Calculated properties

According to r2SCAN meta-GGA, Sr2Sb2O2S3 (C2/m) has a hole mass (harmonic mean over directions) of 0.563 m_e.

At the DFT-LDA level, NaLiK2S2 (C2) shows a hole mass (harmonic mean over directions) of 0.873 m_e.